Computed values

crystal; symmetry; system; theory; remark; result
hexagonal CaCu₂Zn₉; P6/mmm; neutral copper interstitial (Cuᵢ), 36 atoms/cell; DFT-PBEsol; -; D(E) averaged from about 0.4 eV below to about 0.4 eV above EF 0.247 states/eV per atom
tetragonal Mg₂CdZnSe₄; I-42m; substitutional sulfur impurity at the selenium site (S_Se), 1-in-16 replacement; BLYP; doubtful: it includes the strain energy of another functional's geometry; substitution energy E_sub -0.2 eV
Hf2MoSi2; P4/mbm; -; DFT (r2SCAN); -; "D(E) averaged from about 0.4 eV below to about 0.4 eV above EF 0.324 states/eV per atom; Voigt–Reuss–Hill shear modulus 118.7 GPa; isotropic Young's modulus in the Voigt–Reuss–Hill (VRH) scheme 292.7 GPa; second-order elastic constant C11 327.4 GPa; second-order elastic constant C12 137.6 GPa; second-order elastic constant C13 111.7 GPa"
Ta4WRu3; I4/mmm; -; SCAN+rVV10; -; D(E) averaged from about 0.4 eV below to about 0.4 eV above EF 0.803 states/eV per atom
orthorhombic Sr₄Zn₃Ge; Pmm2; neutral vacant germanium site (Vac_Ge), 32 atoms/cell; r²SCAN+D3(BJ)-ATM; -; D(E) averaged from about 0.4 eV below to about 0.4 eV above EF 0.713 states/eV per atom
Pt2S3Se; -; neutral S-on-Se antisite in a sheet, 36-atom cell; optPBE-vdW; doubtful; valence band maximum below the vacuum level 6.3 eV
orthorhombic In₄AlPSb₄; Imm2; -; hybrid DFT (HSE06); -; mean atomic volume 32 A^3/atom
β-As₂Te₃; R-3m; sheet, number of layers: 2; rVV10; -; conduction band minimum below the vacuum level 4.6 eV